DFT results

Crystal	Space group	Case	Theory	Remark	Result
MgO4Zn3	P3m1	+1.2% biaxial strain in the (0001) plane	rigid-ion Morse (force field)	-	strain energy Es 1.647 meV/atom; average in-plane stress (tensile positive) 1.823 GPa
tetragonal europium(II) titanate	-	+2.4% biaxial strain in the (001) plane	MACE-MPA-0 (machine-learned potential)	-	strain energy Es 12.15 meV/atom; average in-plane stress (tensile positive) 6.430 GPa
Al2C3Zr5	R-3m	-1.6% biaxial strain in the (11-20) plane	PET-MAD-S 1.6 (machine-learned potential)	-	strain energy Es 7.489 meV/atom; average in-plane stress (tensile positive) -4.473 GPa
O9Pb3Sn2Zr	Pmm2	+1% biaxial strain in the (001) plane	PET-OMAD-S (machine-learned potential)	-	strain energy Es 2.061 meV/atom; average in-plane stress (tensile positive) 2.345 GPa
WMoAl10	P312	+2% biaxial strain in the (0001) plane, other dimensions held	MACE-MPA-0 (machine-learned potential)	-	strain energy Es 11.52 meV/atom; average in-plane stress (tensile positive) 5.728 GPa
GeNiPdSi	Pm	-3% uniaxial strain along [100], other dimensions held	PET-OMat-S (machine-learned potential)	-	strain energy Es 8.608 meV/atom; tension-positive uniaxial stress -6.660 GPa
Br4CdHg	P-4m2	+1.5% biaxial strain in the (001) plane	PET-MAD-S 1.6+D3(BJ) (machine-learned potential)	-	strain energy Es 1.043 meV/atom; average in-plane stress (tensile positive) 0.313 GPa
MoSe4W	P-6m2	+2.4% biaxial strain in the (0001) plane, other dimensions held	GFN1-xTB (tight binding)	-	strain energy Es 12.13 meV/atom; average in-plane stress (tensile positive) 3.972 GPa
MgCd2ZnO4	P3m1	-1.5% biaxial strain in the (11-20) plane	MACE-MPA-0 (machine-learned potential)	-	strain energy Es 2.910 meV/atom; average in-plane stress (tensile positive) -2.080 GPa
GeSi2Sn	Pmm2	+3% biaxial strain in the (001) plane	GGA-PBEsol	-	strain energy Es 15.05 meV/atom; average in-plane stress (tensile positive) 3.264 GPa
MoS4Ti	P-6m2	-4.5% biaxial strain in the (0001) plane	GFN1-xTB (tight binding)	doubtful: it relaxed to a cell whose proportions differ from the given one's by over 8%	strain energy Es 44.88 meV/atom; average in-plane stress (tensile positive) -9.952 GPa
Cd4SSeTe2	P3m1	+1.5% biaxial strain in the (0001) plane	Stillinger-Weber (force field)	-	strain energy Es 3.961 meV/atom; average in-plane stress (tensile positive) 1.401 GPa
YNbPtZn	Pm	-0.5% biaxial strain in the (001) plane	CHGNet 0.3.0 (machine-learned potential)	doubtful: it relaxed to a cell whose proportions differ from the given one's by over 8%	strain energy Es 0.422 meV/atom; average in-plane stress (tensile positive) -0.630 GPa
Ge3Si7	Cm	+3% shear strain between [001] and [010]	SevenNet-0 (machine-learned potential)	-	strain energy Es 2.096 meV/atom; shear stress τ 1.060 GPa
Ga2InN3	Cm	-3% biaxial strain in the (001) plane	PET-OMAD-S (machine-learned potential)	-	strain energy Es 20.27 meV/atom; average in-plane stress (tensile positive) -8.900 GPa
In3GaSe4	P3m1	+2% uniaxial strain along [1-100]	MACE-MPA-0+D3(BJ) (machine-learned potential)	-	strain energy Es 2.137 meV/atom; tension-positive uniaxial stress 1.183 GPa